Computed values

Task: estimate the LDA result for cubic TaBiBa2O6 (space group Fm-3m) (remark: doubtful: it includes the strain energy of another functional's geometry).
Answer: energy of formation -2.84 eV/atom

Q: What does PBE+rVV10L give for TiZrHfN3 (space group Imm2) (remark: doubtful: it includes the strain energy of another functional's geometry)?
A: The energy of formation is -1.83 eV/atom.

Q: What does GGA-PBE give for ZnPbTe2 (space group R3m)?
A: The energy of formation is -0.31 eV/atom.

Q: What does GGA-PBE give for HgCd6Te7 (space group R3m)?
A: The energy of formation is -0.42 eV/atom.

Q: What does GGA-PBEsol give for ScTaV2Re2 (space group Imm2)?
A: The energy of formation is -0.27 eV/atom.

Task: estimate the PET-OMat-S (machine-learned potential) result for InSc2Y3N6 (space group Cm).
Answer: energy of formation -1.47 eV/atom

Q: What does LDA give for MoCr3O12 (space group Pmm2) (remark: doubtful: it includes the strain energy of another functional's geometry)?
A: The energy of formation is -2.00 eV/atom.

Q: What does PET-OMAD-S (machine-learned potential) give for Pb3Ge2Sn (space group P3m1)?
A: The energy of formation is 0.24 eV/atom.